Computed values

1. Ta at the coincidence-site interface formed by Rh(111) and wurtzite-type AlN(000-1) with N termination, lowest-energy site, one solute atom per 0.75 nm², 4:3 surface unit cell match, twist angle 30°, AlN strain -0.1% and -0.1%: DFT-r2SCAN (remark: an idealized interface, with no sites tried inside the AlN) shortest Ta-N distance from the solute 2.31 Å, shortest Ta-Rh distance from the solute 2.61 Å, shortest Ta-Al distance from the solute 2.89 Å, Bader charge of the Ta solute 1.87 e, Hirshfeld magnetic moment of the Ta solute 0.00 μB, Voronoi volume of the Ta solute 13.1 Å³